In₄NAs₃ [P3m1], at 4.5 gigapascals by GFN1-xTB (tight binding) → atomic volume 23 Å³/atom